First-principles data

1. copper dialuminide (I4/mcm, no. 140), P randomly substituted for Al, 2.9 defects per 100 lattice sites, i.e. 4% of the Al sublattice: LDA on PBEsol geometries density of states at the Fermi level 0.33 states/(eV atom)
2. amorphous Ti36Si24N40 (a-Ti36Si24N40), melt-quench model: r²SCAN on PBEsol geometries (remark: not fully relaxed; a learned potential made the glass) density of states at the Fermi level 0.41 states/(eV atom)